Calculated properties

Ge$_4$SiC (I-4m2, #119), Ge-site Al (next to 2 C and 2 Ge), 1 out of 20 / r2SCAN / substitution energy E$_{sub}$: -0.73 eV
Au$_3$GaAl$_2$ (P2$_1$/m, #11), neutral interstitial Ga, 24-atom supercell / LDA / density of states within about 0.4 eV of the Fermi energy: 0.238 states/eV per atom
Ca$_3$Ag$_2$Zn (P4/mmm, #123) / LDA / density of states within about 0.2 eV of the Fermi energy: 0.771 states/eV per atom
CaZnAsH (R-3m, #166) / r2SCAN / volume: 17.8 Å³/atom